Calculated properties

Formula	Case	Theory	Remark	Result
bare α-Al2O3(0001)	reaction GaEt3 → GaEt2* + Et* (dissociative adsorption), simulation cell of area 1.37 nm²	HSE06-D3(BJ)//r2SCAN+rVV10	-	calculated gap between the highest occupied and lowest unoccupied levels of the unreacted thin slab (surface states included) 6.16 eV; position of the slab's highest filled level on the vacuum scale prior to the reaction step -7.44 eV; lowest unoccupied eigenvalue of the slab prior to the step (E_vac = 0) -1.28 eV; calculated thin-slab Eg including surface states in the adsorbed-product state 5.33 eV
a-Si3N4 with coverages of 4.3 nm⁻² for F and 4.3 nm⁻² for NH	etch step H(g) → H (on the site's neighbour N), with none of the surface's bonds parted (the first reaction of H• near the Si-N back bond (to *NH) of (*N)2(*NH)SiF), near the site: one N that starts bonded to H at 1.01, Si at 1.69 and Si at 1.71 Å, 1.16 nm² cell	HSE06-D3(BJ)//r2SCAN+rVV10	one patch of a glass that a learned potential made; one site of one small amorphous model; the surface is metastable, as it has a lower form	calculated gap between the highest occupied and lowest unoccupied levels of the thin slab before reaction, including surface states 4.96 eV; vacuum-referenced highest occupied eigenvalue of the slab prior to the step -6.93 eV; vacuum-referenced lowest unoccupied eigenvalue of the slab prior to the step -1.96 eV; calculated transition-state bandgap of the thin slab with surface states 1.40 eV